DFT results

SiCl3CH3* → CH3* + SiCl3* on TiSi2(021) (C49, Si-term., a < c < b) by optB88-vdW//rev-vdW-DF2 (remark: not checked against measurements) → reaction energy (each species adsorbed separately) -0.63 eV
decomposition of surface-bound O2 to 2 surface-bound oxygen atoms on Rh(211) already carrying 16.9 O per nm², 1.07 nm² cell by optB88-vdW//rev-vdW-DF2 (remark: not checked against measurements; the surface itself rearranges; the layer rearranges into a higher form than its reference, and a lower one may exist; an adsorbed state may be short-lived; the layer has a lower arrangement that the search missed; may include a further rebuilding of the surface; the layer is metastable; the products may have a lower form, or attract) → reaction energy (each species adsorbed separately) -0.34 eV